Task: estimate the LDA (VWN) result for a 2D sheet of W2MoS3Se3 (uniaxial strain εyy = +2.4%, y in-plane and ⊥ shortest lattice vector).
Answer: calculated band gap 1.62 eV

Task: estimate the r²SCAN result for tetragonal Mn6CdGaC2 in P4/mmm, tetragonal.
Answer: calculated band gap 0.00 eV

Q: What does GGA-PBE give for rocksalt cerium monocarbide (with the lattice vectors of CeN)?
A: The calculated band gap is 0.00 eV.

Q: What does HSEsol give for tetragonal ordered Mg2Sn0.5Si0.5O4 in I-4, tetragonal?
A: The calculated band gap is 4.54 eV.

Q: What does HSE give for rhombohedral ScBiO3 in R32, rhombohedral?
A: The calculated band gap is 3.07 eV.

Q: What does GGA-PBE give for a 2D sheet of Bi2OTe2?
A: The calculated band gap is 0.53 eV.

Q: What does HSE06@PBE give for trigonal ordered WS1.25Se0.75 in P3m1, trigonal ((0001) in-plane biaxial strain of -2%)?
A: The calculated band gap is 1.15 eV.

Q: What does GW (G0W0 from PBE) give for monoclinic ordered Ge0.4Si0.6 in C2/m, monoclinic?
A: The calculated band gap is 0.92 eV.